First-principles data

Mg adatom on a freestanding 2H-MoTe2 monolayer by r2SCAN+rVV10 (remark: the carrier is lower when delocalised; such values missed their lab check) => transition level above valence band (0/-1) 1.45 eV, transition level below conduction band (0/-1) -0.27 eV, transition level relative to the vacuum level (0/-1) -3.63 eV
GaAs, Rh at the Ga position (Rh_Ga), net magnetization 2 μB (q = 0), 3 μB (q = -1) by HSE06 hybrid DFT (remark: the spin is unsure) => transition level above valence band (0/-1) 0.66 eV, transition level below conduction band (0/-1) 0.69 eV
ordered AlSb0.125As0.875 in F-43m, No. 216, K at the Al position (K_Al), site 16e of an ordered alloy, 4 As neighbours, ⟨d⟩ = 2.48 Å by DD-RSH-CAM (remark: a charge may not be stable; a less sure level) => transition level above valence band (+1/0) 0.04 eV, transition level below conduction band (+1/0) 1.74 eV
an adatom of Cl on free-standing monolayer SnO by r2SCAN+rVV10 + spin-orbit coupling (remark: an unsure charge correction; such values missed their lab check) => transition level above valence band (-1/-2) 4.04 eV, transition level below conduction band (-1/-2) -0.63 eV, transition level relative to the vacuum level (-1/-2) -1.82 eV
B-Nb2O5 in C2/c, No. 15, vanadium at the Nb position by G0W0@r2SCAN + r2SCAN relaxation energies (remark: less sure for a partly filled d or f shell; the host's gap is unsure; not converged with the cell's size; not checked against measurements) => transition level above valence band (0/-1) 2.79 eV
Zn_i in amorphous Zr2Al2O7, averaged over the lowest-energy site in each cell by PBEsol on r2SCAN geometries (remark: not checked against measurements; a learned potential made the glass; charge or spin leaves the guest in some cells) => transition level above valence band (+2/0) 2.81 eV
zinc-blende BP in F-43m, interstitial Ar by G0W0@r2SCAN + r2SCAN relaxation energies (remark: the carriers may be the host's own; a lower state may be missing; not converged with the cell's size; not checked against measurements) => transition level above valence band (+1/0) 0.81 eV
trigonal LiNbO3, Sn at the Nb position (Sn_Nb) by HSE06 hybrid DFT (remark: a charge may not be stable; the carriers may be the host's own; the host's gap is unsure; not checked against measurements) => transition level above valence band (+3/+2) 1.08 eV, transition level below conduction band (+3/+2) 4.05 eV
AlN, Y–N complex (Y_Al–N_i), most stable geometry for each charge state by DD-r2SCAN (remark: not checked against measurements) => transition level above valence band (0/-1) 3.13 eV, pressure coefficient of the transition level's height above the valence band (0/-1) 4 meV/GPa, pressure coefficient of the transition level's depth below the conduction band (0/-1) 40 meV/GPa
α-quartz SiO2, Sn–Zr complex (Sn_Si–Zr_Si), most stable geometry for each charge state by r2SCAN meta-GGA (remark: the pair may not be bound; one charge would lose its carrier to a band; not checked against measurements) => transition level above valence band (+1/0) -0.20 eV, pressure coefficient of the transition level's height above the valence band (+1/0) 127 meV/GPa, pressure coefficient of the transition level's depth below the conduction band (+1/0) -33 meV/GPa
Co_i in amorphous As2Se3, averaged over the lowest-energy site in each cell by PBEsol on r2SCAN geometries (remark: not checked against measurements; a learned potential made the glass; the guest binds to a flaw of the glass in some cells; this method may prefer other sites; charge or spin leaves the guest in some cells; inside a band) => transition level above valence band (+3/+1) -0.07 eV
ferroelectric LiTaO3, Be at the Ta position (Be_Ta) by HSE06 hybrid DFT (remark: the carriers may be the host's own; a charge may not be stable; the host's gap is unsure) => transition level above valence band (+3/+2) 0.49 eV, transition level below conduction band (+3/+2) 4.93 eV